First-principles data

With r2SCAN, we obtain for an O vacancy with added H near the interface of amorphous Al2O3 on amorphous InGaZnO4 (2.4 Å into the amorphous InGaZnO4 from interface 1) (remark: one site in one model; a nearby site is lower; a lower state of another sort isn't counted; a lower structure may be missing; the passivant doesn't stay bonded at the defect; includes a wider rearrangement of the stack; not checked against measurements) an energy change on passivation, atoms exchanged with H2 molecules, Fermi level at midgap of amorphous InGaZnO4 (negative if exothermic) of -1.84 eV.
With HSE06, we obtain for a V_O–H complex near the Si(001)/Al2O3 interface (0.2 Å into the amorphous Al2O3 from interface 1, the upper (001) face of Si against Al2O3) (remark: one site in one model; not checked against measurements) a defect passivation energy with chemical potentials set by H2 molecules (Fermi energy at Si midgap, negative if exothermic) of 0.44 eV.
With r2SCAN, we obtain for a V_N–H complex near the Si(001)/Si3N4 interface (in the silicon, 0.1 Å away from interface 1) (remark: one site in one model; includes a wider rearrangement of the stack; not checked against measurements) a defect passivation energy with chemical potentials set by H2 molecules (Fermi energy at Si midgap, negative if exothermic) of -1.15 eV.
Calculations on a Si dangling bond (backed by three N) with added H near the interface of SiO2 on Si3N4 (model 2) (2.4 Å into the amorphous Si3N4 from interface 2) with HSE06 (remark: one site in one model; a lower structure may be missing; not checked against measurements) yield an energy change on passivation, atoms exchanged with H2 molecules, Fermi level at midgap of amorphous Si3N4 (negative if exothermic) of -1.81 eV.
With r2SCAN, we obtain for an O vacancy with added 2 H near the interface of amorphous Al2O3 on amorphous InGa3Zn2O8 (1.2 Å into the amorphous Al2O3 from interface 1) (remark: one site in one model; a nearby site is lower; a lower state of another sort isn't counted; includes a wider rearrangement of the stack; a lower structure may be missing; the passivant doesn't stay bonded at the defect; its depth differs with its charge; not checked against measurements) an energy change on passivation, atoms exchanged with H2 molecules, Fermi level at midgap of amorphous InGa3Zn2O8 (negative if exothermic) of -2.19 eV.
Calculations on an O vacancy with added 2 H near the interface of Si4O5N2 on Si(001) (at a depth of 0.3 Å in amorphous Si4O5N2 from interface 1) with HSE06 (remark: one site in one model; not checked against measurements) yield a defect passivation energy with chemical potentials set by H2 molecules (Fermi energy at Si midgap, negative if exothermic) of -0.58 eV.
With HISS, we obtain for W replacing In, plus added H, near the interface of an amorphous Al2O3 layer on amorphous In3GaZn2O8 (at a depth of 0.3 Å in amorphous In3GaZn2O8 from interface 1) (remark: one site in one model; not checked against measurements) an energy change on passivation, atoms exchanged with H2 molecules, Fermi level at midgap of amorphous In3GaZn2O8 (negative if exothermic) of -0.88 eV.
Calculations on N on O's site with added H near the interface of amorphous HfO2 on amorphous In3GaZn2O8 (6.4 Å into the amorphous In3GaZn2O8 from interface 1) with HISS (remark: one site in one model; includes a wider rearrangement of the stack; the passivant doesn't stay bonded at the defect; not checked against measurements) yield an energy change on passivation, atoms exchanged with H2 molecules, Fermi level at midgap of amorphous In3GaZn2O8 (negative if exothermic) of -2.17 eV.
With r2SCAN, we obtain for Al replacing Ga, plus added H, near the interface of an amorphous HfO2 layer on amorphous InGa3Zn2O8 (at a depth of 3.0 Å in amorphous InGa3Zn2O8 from interface 1) (remark: one site in one model; not checked against measurements) an energy change on passivation, atoms exchanged with H2 molecules, Fermi level at midgap of amorphous InGa3Zn2O8 (negative if exothermic) of -1.80 eV.
With r2SCAN, we obtain for an As dangling bond (backed by one As, one Ga and one In) with added H near the interface of Al2O3 on As-terminated In0.5Ga0.5As(001) (within In0.5Ga0.5As at 1.3 Å from interface 2, formed by Al2O3 and the lower In0.5Ga0.5As(001) surface terminated by arsenic) (remark: one site in one model; a lower structure may be missing; not checked against measurements) an E_pass (vs. H2 molecules, EF at In0.5Ga0.5As midgap, exothermic if negative) of -0.19 eV.
Calculations on W in place of Ga with additional H near the interface of amorphous SiO2 atop amorphous InGaZnO4 in model 2 (at a depth of 2.5 Å in amorphous InGaZnO4 from interface 1) with r2SCAN (remark: one site in one model; includes a wider rearrangement of the stack; the passivant doesn't stay bonded at the defect; an unsure charge correction; its depth differs with its charge; not checked against measurements) yield an energy change on passivation, atoms exchanged with H2 molecules, Fermi level at midgap of amorphous InGaZnO4 (negative if exothermic) of -1.92 eV.
Calculations on O-deficient site (V_O) with 2 H added, close to the a-HfO2/a-In2O3 interface (at a depth of 2.0 Å in amorphous HfO2 from interface 1) with r2SCAN (remark: one site in one model; a lower structure may be missing; the passivant doesn't stay bonded at the defect; not checked against measurements) yield an energy change on passivation, atoms exchanged with H2 molecules, Fermi level at midgap of amorphous In2O3 (negative if exothermic) of -3.79 eV.
Calculations on Sn replacing Ga, plus added H, near the interface of an amorphous HfO2 layer on amorphous InGaZnO4 (at a depth of 6.2 Å in amorphous InGaZnO4 from interface 1) with HSE06 (remark: one site in one model; not checked against measurements) yield an energy change on passivation, atoms exchanged with H2 molecules, Fermi level at midgap of amorphous InGaZnO4 (negative if exothermic) of -1.61 eV.
Calculations on an N dangling bond (backed by three Ga) with added H near the interface of SiO2 on the polar faces of Al0.25Ga0.75N (1.1 Å into the Al0.25Ga0.75N from interface 2, the N face, (000-1), of Al0.25Ga0.75N against SiO2) with HISS (remark: one site in one model; a lower structure may be missing; not checked against measurements) yield an E_pass (vs. H2 molecules, EF at Al0.25Ga0.75N midgap, exothermic if negative) of -2.73 eV.
Calculations on an N dangling bond (backed by two Si) with added H near the interface of nitrided SiO2 on Si0.75Ge0.25(110) strained to Si (Si0.75Ge0.25 side of interface 2, d = 0.2 Å) with HISS (remark: one site in one model; the defect moves or rebonds away from this site; a lower structure may be missing; the same calculation in HSE06 missed its lab check) yield an E_pass (vs. H2 molecules, EF at Si0.75Ge0.25 midgap, exothermic if negative) of -1.25 eV.
With r2SCAN, we obtain for a Si DB (Ge, O and Si back bonds) + H near the interface of HfO2/SiO2 with Si0.75Ge0.25(001) pseudomorphic to Si (Si0.75Ge0.25 side, 0.6 Å from interface 1, i.e. the upper (001) face of Si0.75Ge0.25 meeting SiO2) (remark: one site in one model; a lower structure may be missing; the same calculation in HSE06 missed its lab check) an E_pass (vs. H2 molecules, EF at Si0.75Ge0.25 midgap, exothermic if negative) of -1.21 eV.
Calculations on a Si dangling bond (backed by three C) with added H near the interface of SiO2 on 4H-SiC(11-20) (0.8 Å into the 4H-SiC from interface 1) with HSE06 (remark: one site in one model; a lower structure may be missing; this method missed its lab check) yield a reaction energy of defect passivation against molecular H2, with the Fermi level half the band gap above the 4H-SiC valence band edge (positive if endothermic, negative if exothermic) of -1.60 eV.
With HISS, we obtain for Ge on In's site with added H near the interface of amorphous Al2O3 on bixbyite In2O3(001) (3.7 Å into the bixbyite In2O3 from interface 1) (remark: one site in one model; not checked against measurements) a passivation energy (negative if exothermic) referenced to molecular H2, for EF at mid-gap in bixbyite In2O3 of -1.29 eV.
With HISS, we obtain for an O dangling bond (backed by two Al) with added H near the interface of amorphous Al2O3 on monolayer MoS2 (2.0 Å into the amorphous Al2O3 from interface 2) (remark: one site in one model; a lower structure may be missing; a lower state of another sort isn't counted; not checked against measurements) a passivation reaction energy (negative if exothermic) exchanging atoms with H2 molecules (Fermi level at mid-gap of monolayer MoS2) of -2.54 eV.
With HISS, we obtain for an O vacancy with added 2 H near the interface of amorphous Al2O3 on β-Ga2O3(-201) (at a depth of 1.1 Å in amorphous Al2O3 from interface 1) (remark: one site in one model; a lower structure may be missing; includes a wider rearrangement of the stack; not checked against measurements) a passivation reaction energy (negative if exothermic) exchanging atoms with H2 molecules (Fermi level at mid-gap of β-Ga2O3) of -0.86 eV.
With r2SCAN, we obtain for O-deficient site (V_O) with 2 H added, close to the a-Al2O3/a-InGaZn4O7 interface (at a depth of 0.2 Å in amorphous InGaZn4O7 from interface 2) (remark: one site in one model; a lower structure may be missing; the passivant doesn't stay bonded at the defect; includes a wider rearrangement of the stack; not checked against measurements) an energy change on passivation, atoms exchanged with H2 molecules, Fermi level at midgap of amorphous InGaZn4O7 (negative if exothermic) of -2.51 eV.
With HSE06, we obtain for a Si dangling bond (backed by three O) with added H near the interface of SiO2 on Si(001) (model 2) (at a depth of 2.6 Å in amorphous SiO2 from interface 1) (remark: one site in one model; a lower structure may be missing; this method missed its lab check) a defect passivation energy with chemical potentials set by H2 molecules (Fermi energy at Si midgap, negative if exothermic) of -1.98 eV.
With HSE06, we obtain for a complex of added hydrogen and a trivalent silicon center (back-bonded to three C) near the interface in Al2O3-covered 4H-SiC(0001) (0.9 Å deep in 4H-SiC, interface 1, Si-face (0001) 4H-SiC/Al2O3) (remark: one site in one model; a lower structure may be missing; this method missed its lab check) a reaction energy of defect passivation against molecular H2, with the Fermi level half the band gap above the 4H-SiC valence band edge (positive if endothermic, negative if exothermic) of -1.39 eV.
Calculations on oxygen-vacancy–hydrogen complex near the interface of an amorphous HfO2 film on amorphous InGaZn4O7 (at a depth of 0.2 Å in amorphous HfO2 from interface 1) with r2SCAN (remark: one site in one model; the defect moves or rebonds away from this site; a lower structure may be missing; the passivant doesn't stay bonded at the defect; includes a wider rearrangement of the stack; not checked against measurements) yield an energy change on passivation, atoms exchanged with H2 molecules, Fermi level at midgap of amorphous InGaZn4O7 (negative if exothermic) of -1.11 eV.